DFT results

crystal  case  method  remark  result
H2O2-induced Si–Ge bond oxidation with F⁻ participation in aqueous medium for a cluster mimicking SiGe (SiH(GeH3)(OH)-GeH3)  3 additional explicit water molecules, 1 M preassociated etchant, stepwise oxidation  ωB97M-V/SMD//B3LYP-D4  this method missed its lab check; ωB97M-V's barriers for Ge and SiGe are far above those from measured etch rates  largest free energy barrier at 25 °C measured from the reactants or any preceding minimum 67.5 kJ mol⁻¹; log10 k (Eyring, per bond, k in s⁻¹, 25 °C, 1 M preassociated etchant) 1.0
Si-Si oxidation in SiH2(SiH3)-SiH3 (Si cluster model) by aqueous H2O2 + NH3  cluster + 3 explicit waters, 1 mol dm⁻³ etchant as a preassociated complex, competing non-lowest path, multistep oxidation  ωB97M-V/C-PCM//B3LYP-D4  this method missed its lab check; rough, as a constrained structure stands in for a saddle  largest free energy barrier at 25 °C measured from the reactants or any preceding minimum 95.7 kJ mol⁻¹
OH⁻ attack, with N(CH3)4⁺, on the Si-Si bond of Si(OH)-Si in water, at a corner site of a ten-atom Si cluster capped with H that models a Si(111) surface  adduct-free direct pathway, 1 M etchant as a preformed complex, 3 added explicit waters  ωB97M-V/SMD//B3LYP-D4  this method missed its lab check; a lower path may exist  largest free energy barrier at 25 °C measured from the reactants or any preceding minimum 68.1 kJ mol⁻¹; log10 k (Eyring, per bond, k in s⁻¹, 25 °C, 1 M preassociated etchant) 0.9
the aqueous cleavage of the Si-O bond of Si(OH)3-OSi(OSiH3)3 (a cluster model of SiO2) by water  3 further explicit waters, in pure water, associative path  r2SCAN-D4/SMD//B3LYP-D4  this method missed its lab check  largest free energy barrier at 25 °C measured from the reactants or any preceding minimum 71.6 kJ mol⁻¹; base-10 logarithm of the per-bond Eyring rate (s⁻¹) in neat water at 25 °C 0.3
Si-Si bond of Si(OH)-Si at a corner of an H-terminated ten-atom silicon cluster (a (111) surface model), oxidized by H2O2 in the presence of NH3 in water  cluster + 3 explicit waters, 1 mol dm⁻³ etchant as a preassociated complex, competing non-lowest path, multistep oxidation  ωB97M-V/C-PCM//B3LYP-D4  this method missed its lab check  largest free energy barrier at 25 °C measured from the reactants or any preceding minimum 68.3 kJ mol⁻¹
H3O⁺-assisted aqueous hydrolysis of the Ti-O bond in the Ti silicate cluster Ti(OH)3-OSi(OH)3  3 additional explicit water molecules, 1 M etchant, hydrolysis  ωB97M-V/C-PCM//B3LYP-D4  this method missed its lab check; the metal has fewer neighbors than in many solids, so may react far more easily than its film; the metal may hold too few waters; ωB97M-V's barriers on metals are below measured ones; forms with a further bridge, which can be much lower, were left out  largest free energy barrier at 25 °C measured from the reactants or any preceding minimum 44.5 kJ mol⁻¹; log10 of the pseudo-first-order Eyring rate constant per bond in s⁻¹ at 25 °C and 1 mol/L etchant 5.0
aqueous reaction between the OH⁻ anion and SiH2(OH)-H that breaks the Si–H bond  3 additional explicit waters, etchant concentration 1 mol/L, associative mechanism, alternative to the lowest-energy path located  ωB97M-V/SMD//B3LYP-D4  this method missed its lab check  largest free energy barrier at 25 °C measured from the reactants or any preceding minimum 64.9 kJ mol⁻¹
F⁻-induced cleavage of the Si-C bond of SiF3-CH2NH2 in water (cluster model of an as-deposited or plasma-treated low-k film)  3 additional explicit H₂O, etchant at 1 mol L⁻¹, associative reaction path  PBE0-D3(BJ)/SMD//B3LYP-D4  this method missed its lab check  largest free energy barrier at 25 °C measured from the reactants or any preceding minimum 120.0 kJ mol⁻¹; log10 of the pseudo-first-order Eyring rate constant per bond in s⁻¹ at 25 °C and 1 mol/L etchant -8.2
the aqueous oxidation of the Si-Si bond of Si(OH)3-Si(SiH3)(GeH3)2 (a cluster model of SiGe) by HO2⁻  3 further explicit waters, etchant at 1 mol/L, multistep oxidation  ωB97M-V/C-PCM//B3LYP-D4  this method missed its lab check  largest free energy barrier at 25 °C measured from the reactants or any preceding minimum 33.8 kJ mol⁻¹; log10 of the pseudo-first-order Eyring rate constant per bond in s⁻¹ at 25 °C and 1 mol/L etchant 6.9
breaking of the In-N bond in a cluster model of InN, In(OH)2(H2O)-NH2, on reaction with H3PO4 in the aqueous phase  3 addl. explicit H2O, 1 M etchant, alt. path (not lowest found), ligand association at the metal first  ωB97M-V/C-PCM//B3LYP-D4  this method missed its lab check; the metal has fewer neighbors than in many solids, so may react far more easily than its film; the metal may hold too few waters; ωB97M-V's barriers on metals are below measured ones  largest free energy barrier at 25 °C measured from the reactants or any preceding minimum 63.4 kJ mol⁻¹
oxidative attack of aqueous H2O2, together with HCl, on the Si–Ge bond of the SiGe model cluster SiH(OH)2-GeH3  3 additional explicit water molecules, 1 M preassociated etchant, stepwise oxidation  r2SCAN-D4/SMD//B3LYP-D4  this method missed its lab check; ωB97M-V's barriers for Ge and SiGe are far above those from measured etch rates  largest free energy barrier at 25 °C measured from the reactants or any preceding minimum 46.4 kJ mol⁻¹; log10 k (Eyring, per bond, k in s⁻¹, 25 °C, 1 M preassociated etchant) 4.7
HCl-driven scission of the Ge–O bond of Ge(GeH3)2(OH)–OGeH3, a cluster model of native germanium oxide, in aqueous solution  reactants plus 3 explicit H2O, preformed etchant complex conc. 1 M, associative mechanism  ωB97M-V/SMD//B3LYP-D4  this method missed its lab check  largest free energy barrier at 25 °C measured from the reactants or any preceding minimum 18.0 kJ mol⁻¹; log10 k (Eyring, per bond, k in s⁻¹, 25 °C, 1 M preassociated etchant) 9.6
the aqueous cleavage of the Ge-O bond of Ge(GeH3)2(OH)-OGeH3 (a cluster model of germanium's native oxide) by water  3 further explicit waters, in pure water, direct path with no adduct  ωB97M-V/SMD//B3LYP-D4  this method missed its lab check  largest free energy barrier at 25 °C measured from the reactants or any preceding minimum 94.7 kJ mol⁻¹; base-10 logarithm of the per-bond Eyring rate (s⁻¹) in neat water at 25 °C -3.8
breaking of the Ga-O bond in a cluster model of Ga2O3, GaF2(H2O)-OGa(OH)2(H2O), on reaction with HCl in the aqueous phase  via initial addition of the incoming ligand to the metal, 1 M etchant as a preformed complex, 3 added explicit waters  ωB97M-V/SMD//B3LYP-D4  this method missed its lab check; the metal has fewer neighbors than in many solids, so may react far more easily than its film; the metal may hold too few waters; ωB97M-V's barriers on metals are below measured ones; forms with a further bridge, which can be much lower, were left out  largest free energy barrier at 25 °C measured from the reactants or any preceding minimum 36.0 kJ mol⁻¹; log10 k (Eyring, per bond, k in s⁻¹, 25 °C, 1 M preassociated etchant) 6.5
neutral Ge–Si bond hydrolysis in Ge(SiH3)(OH)F–SiH3 (SiGe cluster model) in water  microsolvated by 3 additional waters, in pure water, associative channel  ωB97M-V/SMD//B3LYP-D4  this method missed its lab check; ωB97M-V's barriers for Ge and SiGe are far above those from measured etch rates  largest free energy barrier at 25 °C measured from the reactants or any preceding minimum 158.3 kJ mol⁻¹; base-10 logarithm of the per-bond Eyring rate (s⁻¹) in neat water at 25 °C -14.9
Si-H oxidation in SiH(GeH3)(OH)-H (SiGe model cluster) by CH3COOOH(aq)  3 additional explicit water molecules, 1 M etchant, single-step oxidation, alternative to the lowest pathway found  PBE0-D3(BJ)/SMD//B3LYP-D4  this method missed its lab check  largest free energy barrier at 25 °C measured from the reactants or any preceding minimum 102.7 kJ mol⁻¹
the aqueous oxidation of the Ge-Ge bond of Ge(OGeH3)2(GeH3)-GeH3 (a cluster model of germanium under its native oxide) by H2O2  3 further explicit waters, etchant at 1 mol/L, an alternative to the lowest path found, multistep oxidation  r2SCAN-D4/SMD//B3LYP-D4  this method missed its lab check; ωB97M-V's barriers for Ge and SiGe are far above those from measured etch rates  largest free energy barrier at 25 °C measured from the reactants or any preceding minimum 85.8 kJ mol⁻¹
the aqueous cleavage of the B-O bond of BF2-OSi(OH)3 (a cluster model of borosilicate glass) by water (helped by H3PO4)  3 further explicit waters, etchant at 1 mol/L, associative path  ωB97M-V/C-PCM//B3LYP-D4  this method missed its lab check; a deeper minimum may come first, from which it would be higher  largest free energy barrier at 25 °C measured from the reactants or any preceding minimum 41.8 kJ mol⁻¹; log10 of the pseudo-first-order Eyring rate constant per bond in s⁻¹ at 25 °C and 1 mol/L etchant 5.5
breaking of the Ti-O bond by aqueous F⁻ in titanium silicate modeled as the cluster TiF3-OSi(OH)3  microsolvated by 3 extra waters, 1 mol/L etchant, metal binds the entering ligand first  ωB97M-V/SMD//B3LYP-D4  this method missed its lab check; the metal has fewer neighbors than in many solids, so may react far more easily than its film; the metal may hold too few waters; ωB97M-V's barriers on metals are below measured ones; forms with a further bridge, which can be much lower, were left out  largest free energy barrier at 25 °C measured from the reactants or any preceding minimum 38.4 kJ mol⁻¹; log10 of the pseudo-first-order Eyring rate constant per bond in s⁻¹ at 25 °C and 1 mol/L etchant 6.1
Ga–O bond-breaking reaction of the Ga2O3 model cluster Ga(OH)2(H2O)-OGa(OH)2(H2O) with AcOH in water  microsolvated by 3 extra waters, 1 mol/L etchant, metal binds the entering ligand first  r2SCAN-D4/SMD//B3LYP-D4  this method missed its lab check; the metal has fewer neighbors than in many solids, so may react far more easily than its film; the metal may hold too few waters; ωB97M-V's barriers on metals are below measured ones; forms with a further bridge, which can be much lower, were left out  largest free energy barrier at 25 °C measured from the reactants or any preceding minimum 48.1 kJ mol⁻¹; log10 of the pseudo-first-order Eyring rate constant per bond in s⁻¹ at 25 °C and 1 mol/L etchant 4.4
H3O⁺ attack on SiH(OH)2-SiH3 (a molecular model of silicon) in water with hydrolysis of the Si–Si bond  3 extra explicit H2O, [etchant] = 1 M, direct route, no adduct  ωB97M-V/SMD//B3LYP-D4  this method missed its lab check; probably too high, as the hydronium must stay beside the bond  largest free energy barrier at 25 °C measured from the reactants or any preceding minimum 140.8 kJ mol⁻¹; log10 of the pseudo-first-order Eyring rate constant per bond in s⁻¹ at 25 °C and 1 mol/L etchant -11.9; log10 k_Eyring (second order, per bond, k in L mol⁻¹ s⁻¹, dilute limit, 25 °C) -11.9
Ge(OH)F2-SiH3 + HO2⁻ reaction in aqueous solution (Ge–Si bond oxidation, SiGe cluster model)  3 addl. explicit H2O, 1 M etchant, alt. path (not lowest found), stepwise oxidation  ωB97M-V/C-PCM//B3LYP-D4  this method missed its lab check; rough, as a constrained structure stands in for a saddle; ωB97M-V's barriers for Ge and SiGe are far above those from measured etch rates  largest free energy barrier at 25 °C measured from the reactants or any preceding minimum 92.9 kJ mol⁻¹
Si-Ge hydrolysis step in acidic wet etching of SiGe (modeled by the SiH(OH)2-GeH3 cluster) with aqueous H3O⁺  3 extra explicit H2O, [etchant] = 1 M, direct route, no adduct  ωB97M-V/SMD//B3LYP-D4  this method missed its lab check; probably too high, as the hydronium must stay beside the bond; ωB97M-V's barriers for Ge and SiGe are far above those from measured etch rates  largest free energy barrier at 25 °C measured from the reactants or any preceding minimum 121.4 kJ mol⁻¹; log10 of the pseudo-first-order Eyring rate constant per bond in s⁻¹ at 25 °C and 1 mol/L etchant -8.5; log10 k_Eyring (second order, per bond, k in L mol⁻¹ s⁻¹, dilute limit, 25 °C) -8.5
the aqueous cleavage of the Si-N bond of SiF3-NHCH3 (a cluster model of SiCN) by F⁻  3 further explicit waters, etchant at 1 mol/L, an alternative to the lowest path found, associative path  r2SCAN-D4/SMD//B3LYP-D4  this method missed its lab check; ωB97M-V's Si-N barriers are far below those from measured etch rates  largest free energy barrier at 25 °C measured from the reactants or any preceding minimum 44.6 kJ mol⁻¹